First-principles data

Compound, Case, Functional, Remark, Result
organosilica glass (SiCOH) with Si:CH3 = 3:1 (model composition Si30C10O55H30), "reaction Si-CH3 + NH3 → Si-NH2 + CH4 of one molecule with one Si-CH3 bond, a single 1.83 Å bond, picked for its low product energy, between the attacked Si (bound to 3 O, 1 C) and the leaving C (bound to 3 H, 1 Si, angles to the bond 109°, 112°, 113°)", rev-vdW-DF2 on r²SCAN+rVV10 geometries, "barely checked against measurements; the glass is a bond-switching model; probably about 0.2 eV too low, to judge by coupled cluster on molecules", transition state energy ETS (referenced to the free gas and pristine glass) 1.95 eV; activation energy Ea from the lowest-energy pre-reaction state at the bond 1.98 eV
clean W(110) surface, "reaction Hf(OtBu)4 → Hf(OtBu)3* + OtBu* (Hf(OtBu)4 = tetrakis(tert-butoxo)hafnium) at a full inhibitor layer of pyridine (bound by pyridine → C5H4N* + ½ H2; 4.7 per nm²), less one molecule per cell,, supercell area of 1.48 nm²", r²SCAN+rVV10, "not checked against measurements; from a constrained structure, not a true saddle; the inhibitors move aside, over an unknown barrier", "transition-state energy relative to the separated reactants 2.01 eV; transition-state energy relative to the adsorbed state 3.40 eV; change in transition-state energy on inhibition, inhibited minus uninhibited, most favourable site on each surface 4.91 eV"
OSG (SiCOH) with two methyl groups per three Si atoms (modeled as Si27C18O45H54), "reaction Si-O + NH3 → Si-NH2 + H-O of one molecule with one Si-O bond, for one 1.63 Å Si–O bond chosen for its low-energy transition state, attacked Si coordinated by 4 O, leaving O by 2 Si, Si–O–Si angle 126°", r²SCAN+rVV10, "barely checked against measurements; the glass is a bond-switching model; probably about 0.2 eV too low, to judge by coupled cluster on molecules", transition state energy ETS (referenced to the free gas and pristine glass) 0.93 eV; activation energy Ea from the lowest-energy pre-reaction state at the bond 1.34 eV
NH-covered TiN(111) with one group on every site that the next nitrogen layer would occupy, "reaction N-H* + RuO4 → N-RuO3(OH)*, supercell area of 0.93 nm²", optB88-vdW//r²SCAN+rVV10, r2SCAN+rVV10 missed its lab check on barriers; a structure isn't fully relaxed, transition-state energy relative to the separated reactants -1.69 eV
a-HfO2 (6.7 OH/nm²), "reaction [C6H5S]* + HfCl4 → Cl* + [C6H5S]HfCl3 at a full inhibitor layer of benzenethiol (bound by PhSH + OH* → C6H5S* + H2O; 4.2 per nm²), supercell area of 1.19 nm²", optB88-vdW//r²SCAN+rVV10, not checked against measurements; one patch of a glass that a learned potential made; other bonds change too, transition-state energy relative to the separated reactants 0.08 eV; transition-state energy relative to the adsorbed state 0.63 eV; ΔE_rxn (separated reactants → separated products) 0.31 eV
a-Si3N4 surface bearing 4.3 NH2 groups and 4.3 NH groups per nm², "reaction [C5H7O2]* + HfCp2Cl2 → Cl* + [C5H7O2]Hf(C5H5)2Cl (HfCp2Cl2 = dichlorobis(cyclopentadienyl)hafnium) at a full inhibitor layer of acetylacetone (enol) (bound by Hacac + NH2* → C5H7O2* + NH3; 3.4 per nm²), less one molecule per cell,, supercell area of 1.16 nm²", HSE06-D3(BJ)//r²SCAN+rVV10, "not checked against measurements; a higher saddle may lie on the way; from a constrained structure, not a true saddle; its edge-sharing tetrahedra may be unusually reactive; one patch of a glass that a learned potential made; the slab has a lower form", transition-state energy relative to the separated reactants 2.96 eV; transition-state energy relative to the adsorbed state 3.96 eV
a-TiO2 (4.1 OH/nm²), "reaction [C2H5O]* + Ru(tmm)(CO)3 → [C2H5O]Ru(tmm)(CO)2* + CO (Ru(tmm)(CO)3 = tricarbonyl(trimethylenemethane)ruthenium) at a full inhibitor layer of ethanol (bound by EtOH + OH* → C2H5O* + H2O; 4.1 per nm²), less one molecule per cell,, supercell area of 1.46 nm²", rev-vdW-DF2//r²SCAN+rVV10, not checked against measurements; an unconfirmed saddle; one patch of a glass that a learned potential made, transition-state energy relative to the separated reactants 1.20 eV; transition-state energy relative to the adsorbed state 1.72 eV
clean Ru(0001) surface, "reaction Ru(EtCp)(NC4H4) → C11H12NRu* + H* (by C-H scission; Ru(EtCp)(NC4H4) = (ethylcyclopentadienyl)(pyrrolyl)ruthenium), supercell area of 1.01 nm²", r²SCAN+rVV10, this method missed its lab check on barriers; crowded by its periodic images, transition-state energy relative to the separated reactants -3.45 eV